Calculated properties

With MS0, we obtain for InGa4AlSb6 (space group Pmm2) a strong-absorption onset (α = 10 μm⁻¹) of 1.498 eV, an optical reflectivity at a wavelength of 589 nm of 43.61 %, a n(589 nm) of 4.335, a 589 nm extinction coefficient of 1.513, a n(193 nm) of 0.751 and a 193 nm extinction coefficient of 2.224. Calculations on TaNi₆Cd (space group P4/mmm, tetragonal) with r2SCAN-L yield a D(E) averaged from about 0.2 eV below to about 0.2 eV above E_F of 0.871 states/eV per atom. Calculations on InBiTe (space group Pnma, orthorhombic) with M06-2X (remark: doubtful) yield a calculated E_g (direct) of 2.828 eV. Calculations on Ba2Al7Sn (space group P-4m2) with PET-OMat-S (machine-learned potential) yield a bulk modulus K of 49 GPa. With DFT (r2SCAN), we obtain for NiTe₅ (space group Cmmm, orthorhombic) an enthalpy of formation of 0.0 eV atom⁻¹. Calculations on Cr₇Ge (space group Pm3̄, cubic) with mBEEF yield a D(E) averaged from about 0.2 eV below to about 0.2 eV above E_F of 0.763 states/eV per atom. With DFT (LDA), we obtain for PbHgSeTe (space group P4mm, tetragonal) (using the PbSnSeTe cell parameters) a D(E) averaged from about 0.2 eV below to about 0.2 eV above E_F of 0.577 states/eV per atom. With DFT (r2SCAN), we obtain for SrNi2Pb2 (space group I4/mmm) a density ρ of 8.901 g/cc, an average distance from each atom to its closest neighbor of 2.773 Å, a unit cell dimension a of 4.572 Å, a unit-cell edge length c of 11.06 Å and an average Pb-site bond length (4 nearest neighbors) of 2.569 Å. With DFT (PBEsol), we obtain for potassium cyanide (space group Cc, monoclinic) (at 2 GPa) a median of the energy distribution of optical transitions of 10.05 eV. With vdW-DF2, we obtain for LuCr4C4 (space group I4/m) a calculated bandgap energy of 0.0 eV. With PET-OMAD-S (machine-learned potential), we obtain for KMgBiI₆ (space group P312, trigonal) a C44 of 4.54 GPa, a Poisson's ratio (Hill) of 0.334, an isotropic aggregate V_P of 1.905 km s⁻¹, a transverse sound velocity v_t of the polycrystalline aggregate of 0.951 km s⁻¹ and a θ_D^el of 90.93 K. With DFT (LDA), we obtain for an ultrathin sheet of Ga₄TeSeS₂ (+1.5% uniaxial strain along the shortest lattice vector, other dimensions fixed) (remark: doubtful) an electron affinity (EA) of 4.4 eV.